DFT results

Within r2SCAN on r2SCAN+rVV10 geometries, a surface Al atom (bonded to 5 O; 1.4 Å below the adsorbate-free surface's top heavy atom) beside intact adsorbed BBr3 on hydroxylated α-Al2O3(0001) surface with 15.3 bridging OH groups per nm² (coverage = 0.73/nm2) (remark: a bond of the surface opens) is found to have a Bader effective charge of aluminum in the ground state of 2.50 e and an atoms-in-molecules (AIM) charge on Al with the core vacancy present and its charge counted of 2.96 e.